Calculated properties

| Formula | Case | Method | Remark | Result |
|---|---|---|---|---|
| hydroxylated α-Al2O3(0001), with 15.3 bridging OH per nm² | Al atom (bonded to 3 C, and to O of the surface) of intact adsorbed Al2Me6, coverage 0.73 per nm² | r2SCAN ΔSCF on r2SCAN+rVV10 geometries | its lab check passed, but had no case like this; partly dissociated, with a bond stretched by over 18% | core-level Al 2p3/2 binding-energy shift (relative to the substrate's own line) -0.32 eV; initial-state part of the Al 2p3/2 shift (relative to the substrate's own line) -0.30 eV; final-state (screening) part of the Al 2p3/2 shift (relative to the substrate's own line) -0.02 eV |
| bare AlN (101̄0) substrate | surface Al atom (bonded to 3 N, and to N of the adsorbate; 0.1 Å above the adsorbate-free surface's top heavy atom) beside intact adsorbed SiMe3(NHSiMe3), coverage 0.59 per nm² | HSE06 ΔSCF on r2SCAN+rVV10 geometries | its lab check passed, but had no case like this; at best metastable, as a reacted form is lower | core-level Al 2p3/2 binding-energy shift (relative to the substrate's own line) 0.46 eV |
| hexagonal La₂O₃(0001) hydroxylated to 10.0 OH groups/nm² | Al atom (in C4H10AlO; bonded to O and C, and to 2 O of the surface) of the adsorbed product of the step O-H* + AlMe2(OiPr) → O-AlMe(OiPr)* + CH4, coverage 0.83 per nm² | r2SCAN ΔSCF on r2SCAN+rVV10 geometries | not checked against measurements; one of several forms of this termination; the surface is metastable, as it has a lower form; the product may have lower forms; a little less sure, as it converged slowly | core-level Al 2p3/2 binding-energy shift (relative to Al bonded to O and 2 C in gaseous AlMe2(OiPr)) -2.63 eV; final-state (screening) part of the Al 2p3/2 shift (relative to Al bonded to O and 2 C in gaseous AlMe2(OiPr)) -1.20 eV |
| pristine tungsten (110) substrate | Al atom (in C2H6Al; bonded to 2 C, and to 4 W of the surface) of the adsorbed product of the step AlHMe2 → AlMe2* + H*, coverage 0.88 per nm² | RPBE ΔSCF on r2SCAN+rVV10 geometries | not checked against measurements; the product may have lower forms | core-level Al 2p3/2 binding-energy shift (relative to Al bonded to H and 2 C in gaseous AlHMe2, after adding the adsorbate-free surface's work function) -2.76 eV |